{"formula": "SrCuBi", "sg": "R3m", "case": "(11-20) surface, 9.1 Å film", "xc": "r2SCAN", "ionization energy [eV]": 3.42}
{"formula": "Ca2AsI", "sg": "R-3m", "case": "(11-20) surface, 4.3 Å film", "xc": "PBEsol", "ionization energy [eV]": 4.03}
{"formula": "Mg2SeTe", "sg": "I-42d", "case": "(110) surface, 8.8 Å film", "xc": "HSE06", "ionization energy [eV]": 6.47}
{"formula": "FrGaS2", "sg": "C2/c", "case": "(100) surface, 10.3 Å film", "xc": "PBEsol", "ionization energy [eV]": 5.04}
{"formula": "ZrSnS2Se2", "sg": "Cm", "case": "2D slab, 1 layer", "xc": "r2SCAN", "remark": "doubtful", "ionization energy [eV]": 6.41}
{"formula": "AgAt", "sg": "F-43m", "case": "(110) surface, 14.1 Å film", "xc": "HISS", "remark": "doubtful: the cells may differ in a second way, such as a distortion that only some of them made, so their differences needn't come from the stated change", "ionization energy [eV]": 6.50}
{"formula": "BeZn2S3", "sg": "Imm2", "case": "(010) surface, 21.9 Å film", "xc": "HSE06", "ionization energy [eV]": 6.64}
{"formula": "In2Al2PSb3", "sg": "Cm", "case": "(010) surface, 4.4 Å film", "xc": "HSEsol", "ionization energy [eV]": 5.57}
{"formula": "CoSb2F12", "sg": "P-1", "case": "2D slab, 1 layer", "xc": "r2SCAN", "ionization energy [eV]": 8.35}
{"formula": "Lu2S2Te", "sg": "Immm", "case": "(010) surface, 13.1 Å film", "xc": "SG4", "ionization energy [eV]": 5.33}
{"formula": "β-RbCrCl3", "case": "(100) surface, 18.0 Å film", "xc": "HSE06", "remark": "not the ground state", "ionization energy [eV]": 5.09}
{"formula": "Ga2TeS", "case": "Zn on the Ga site (ZnGa) (next to 1 Ga, 1 S and 2 Te) in a sheet, 1 in 16", "xc": "HSE06", "remark": "doubtful", "ionization energy [eV]": 5.87}
{"formula": "In3Al2As4Sb", "sg": "Imm2", "case": "(010) surface, 8.5 Å film", "xc": "r2SCAN", "ionization energy [eV]": 4.92}
{"formula": "Sr2CdO3", "sg": "P-3m1", "case": "(10-10) surface, 15.4 Å film", "xc": "r2SCAN+rVV10", "remark": "doubtful: the cells may differ in a second way, such as a distortion that only some of them made, so their differences needn't come from the stated change", "ionization energy [eV]": 3.66}
{"formula": "Hf2VSnSe8", "sg": "P2/m", "case": "2D slab, 2 layers", "xc": "HSE06+D3(BJ)", "remark": "not the ground state", "ionization energy [eV]": 6.11}
{"formula": "CsVSe2", "sg": "C2/c", "case": "(001) surface, 8.0 Å film", "xc": "HSE06", "ionization energy [eV]": 5.07}
{"formula": "Cu2ZnSiO4", "sg": "C2/m", "case": "(010) surface, 5.6 Å film", "xc": "PBEsol", "ionization energy [eV]": 5.20}
{"formula": "CdSnO3", "sg": "P21/m", "case": "(010) surface, 8.1 Å film", "xc": "HSEsol", "ionization energy [eV]": 6.74}
{"formula": "Cu2ZnBr4", "sg": "I-42m", "case": "(101) surface, 10.0 Å film", "xc": "HSEsol", "ionization energy [eV]": 6.66}
{"formula": "α-PbO2-type SnO2", "sg": "Pbcn", "case": "(110) surface, 7.3 Å film", "xc": "r2SCAN+D3(BJ)-ATM", "ionization energy [eV]": 7.59, "measured": "SnO2 (P42/mnm): ionisation energy 8.6 eV"}
{"formula": "12H-CdI2", "sg": "P-3m1", "case": "2D slab, 2 layers", "xc": "LDA", "ionization energy [eV]": 6.13}
{"formula": "ZnSe", "sg": "R3m", "case": "(11-20) surface, 8.0 Å film", "xc": "r2SCAN", "ionization energy [eV]": 6.10, "measured": "ZnSe (F-43m): ionisation energy 6.7 eV (sum of band gap and electron affinity)"}
{"formula": "HfZrS2Se2", "sg": "Cm", "case": "2D slab, 1 layer", "xc": "r2SCAN+D3(BJ)", "ionization energy [eV]": 6.19}
{"formula": "Ca5As4P4", "sg": "C2/m", "case": "(010) surface, 6.0 Å film", "xc": "r2SCAN", "ionization energy [eV]": 3.41}
{"formula": "Sr2TiO3F2", "sg": "P4/nmm", "case": "(100) surface, 9.4 Å film", "xc": "r2SCAN+D3(BJ)", "ionization energy [eV]": 5.54}
{"formula": "lithium azide (LiN3)", "sg": "C2/m", "case": "(010) surface, 9.9 Å film", "xc": "optB86b-vdW", "ionization energy [eV]": 6.06}
{"formula": "Ga3BNAs3", "sg": "Cm", "case": "(010) surface, 7.3 Å film", "xc": "HSE06", "ionization energy [eV]": 5.45}
{"formula": "Al2Se5", "sg": "C2/m", "case": "sheet, 4 layers", "xc": "rVV10", "ionization energy [eV]": 5.42}
{"formula": "Ba2CdZnO2S2", "sg": "P3m1", "case": "(11-20) surface, 10.2 Å film", "xc": "PBEsol", "ionization energy [eV]": 4.49}
{"formula": "CdHg2ZnS4", "sg": "I-42m", "case": "(100) surface, 11.5 Å film", "xc": "PBEsol", "ionization energy [eV]": 6.28}
{"formula": "FrAgS", "sg": "Cmcm", "case": "(010) surface, 13.7 Å film", "xc": "mTASK", "ionization energy [eV]": 3.32}
{"formula": "TiSn3S2Se6", "case": "2D slab", "xc": "HSE06", "ionization energy [eV]": 6.47}